Crystal	Case	Method	Remark	BE(Mo 3d5/2) relative to the Fermi edge with single-line experimental calibration [eV]	XPS chemical shift of Mo 3d5/2 from the substrate component [eV]
adsorbate-free Mo(110)	surface Mo atom (bonded to H and 10 Mo, and to Si of the adsorbate; 0.1 Å above the adsorbate-free surface's top heavy atom; one of 2 alike) beside reacted SiH2I2 (split into Si (on Mo), 2 × H (on Mo) and 2 × I (on Mo)), adsorbate coverage of 0.89 per nm²	RPBE ΔSCF on r²SCAN+rVV10 geometries	its lab check passed, but had no case like this; other products may be lower	227.76	-0.14